{"formula": "Eu2CuS2O12H4", "sg": "P21/c", "xc": "r2SCAN+U", "mean Bader basin volume (Eu) [Å³]": 14.6, "mean Bader basin volume (Cu) [Å³]": 10.1, "mean Bader basin volume (H) [Å³]": 2.7, "mean Bader basin volume (S) [Å³]": 3.5, "mean Bader basin volume (O) [Å³]": 14.6}